Calculated properties

formula; space group; functional; E_f [eV atom⁻¹]
monoclinic SrZnB2O5; C2; r2SCAN; -2.61